Calculated properties

| formula | space group | system | theory | remark | result |
|---|---|---|---|---|---|
| amorphous 1:3:2 indium-gallium-zinc oxide | - | Ga atom (bonded to 5 O; to 4 O without the defect; 2.54 Å from the defect) at interstitial H (charge +1; as a hydroxyl; nearest metals Ga at 2.5 Å, Zn at 2.7 Å, In at 2.8 Å, Ga at 3.4 Å and Ga at 3.4 Å) | r2SCAN meta-GGA | such values missed their lab check; a learned potential made the glass | C_Q(⁷¹Ga) -5.3 MHz; asymmetry parameter η of the electric field gradient tensor 0.70 |
| amorphous 1:1:2 indium-gallium-zinc oxide | - | O atom (bonded to 2 In and 2 Zn at 1.94 to 2.30 Å), quenched sample no. 3, free of defects | r²SCAN with semicore states | such values missed their lab check; a learned potential made the glass | C_Q(¹⁷O) -2.29 MHz |
| the reaction Ru(chd)(CO)* → Ru(CO)* + chd* on Ru(10-15) | - | chd: 1,3-cyclohexadiene | RPBE//rev-vdW-DF2 | - | transition-state energy relative to the adsorbed reactant 0.55 eV |
| neutral K atom interacting with a neutral Br atom in vacuum | - | collision: head-on, energy: CM frame, electronic state: lowest found | scalar-relativistic CCSD(T) | not checked against measurements | distance of closest approach at 1 eV 1.990 Å; distance of closest approach at 3 eV 1.896 Å; distance of closest approach at 10 eV 1.689 Å; distance of closest approach at 30 eV 1.396 Å; distance of closest approach at 100 eV 1.065 Å; distance of closest approach at 300 eV 0.789 Å |
| reaction of HF2⁻ with Ge(GeH3)F2-H (a germanium cluster model) in water that breaks the Ge–H bond | - | extra explicit waters: 3, etchant: 1 M, mechanism: associative | r²SCAN-D4/SMD//B3LYP-D4 | this method missed its lab check; ωB97M-V's barriers for Ge and SiGe are far above those from measured etch rates | activation free energy at 25 °C (largest rise from the reactants or any earlier minimum) 75.0 kJ/mol; log10 of the Eyring rate constant per bond (s⁻¹) at 25 °C and 1 M etchant -0.3 |
| Pd–Pd pair (neutral atoms, isolated) | - | spin treatment: unrestricted, state: lowest found | scalar-relativistic CCSD(T) | unlike r2SCAN's | number of excess majority-spin electrons at a distance of 0.8 Å 2; number of excess majority-spin electrons at a distance of 1.4 Å 0.00; number of excess majority-spin electrons at a distance of 1.8 Å 0.00 |
| a-InGaZnO4 model prepared by cooling at 270 K/ps | - | O atom (bonded to 3 In and 1 Zn; 3.60 Å from the defect) at interstitial H (charge -1; as a hydroxyl; nearest metals In at 2.6 Å, In at 2.7 Å, Ga at 2.8 Å, In at 2.8 Å and In at 3.0 Å) | LAK on r²SCAN geometries | such values missed their lab check; a learned potential made the glass; metals trap two of the electrons, and in HSE06 such forms are almost never as stable as charge +1; includes a lasting rearrangement of the glass | C_Q(¹⁷O) 1.85 MHz |
| gas-phase CCl3I fragmenting into CCl2I and atomic chlorine | - | - | B2GP-PLYP-D3(BJ)//ωB97X-D3(BJ) | not checked against measurements | bond strength (BDE, 0 K) 2.79 eV |
| the gas-phase silylation GeH4 + Si2H6 → GeH3SiH3 + SiH4 | - | - | ωB97M-V//ωB97X-D3(BJ) | - | Eckart tunnelling factor κ at 100 °C for the highest TS 1.4; Eckart tunnelling factor κ at 200 °C for the highest TS 1.2; Eckart tunnelling factor κ at 300 °C for the highest TS 1.1; Eckart tunnelling factor κ at 400 °C for the highest TS 1.1 |
| zinc-blende AlAs | F-43m | Ge on Al's site, in its lowest form at each charge | HSE06 hybrid DFT | not checked against measurements | principal value of the isotropic elastic dipole tensor, P, for q = +1 and E_F = E_VBM (positive = expansive) 0.0 eV |
| Rh(111) surface under thermal ALD of Rh with RhH(PF3)4, NH3 and H2 supplied in turn | - | doses: 10 Pa for 2 s then 100 Pa for 10 s then 100 Pa for 10 s, with 5 s purges | a mean-field microkinetic model on rev-vdW-DF2 (worse than guessing on published processes) | this model missed its lab check; no growth of Rh, with solid Rh2P favoured; that may be false, as this functional puts deposition too far uphill; the precursor alone deposits more if its residues can form a compound | net growth per cycle (GPC) of Rh at 400 °C 0.059 atoms/nm² |
| the gas-phase dissociative electron attachment e⁻ + Hf(vinyl)4 → Hf(vinyl)3 + C2H3⁻ | - | - | B2GP-PLYP-D3(BJ)//ωB97X-D3(BJ) | not checked against measurements | thermodynamic threshold energy at 0 K 3.20 eV |